First-principles data

Formula & Symmetry & Method & Remark & Hole mass in HSE06, in the heaviest direction [mₑ] \\
\hline
CdBaPF & #129 & DFT-HSE06 & or more & 50 \\
SrZnAsF & P4/nmm & DFT-HSE06 & or more & 50 \\
SnCa$_3$Se$_4$ & #123 & DFT-HSE06 & or more & 50 \\